Computed values

Formula; Space group; Case; Method; Conduction-band effective mass [m_0]
LaHfNO2; No. 51; -; MS2; 0.51
Ruddlesden–Popper Sr3Ti2O7; I4/mmm; -1.6% uniaxial strain along [110]; LAK; 0.68
Ta3NbO10; No. 38; +1.5% uniaxial strain along [100]; DFT-PBE; 0.83
α-Ge3N4; -; +1.2% uniaxial strain along [0001]; DFT-PBEsol; 0.25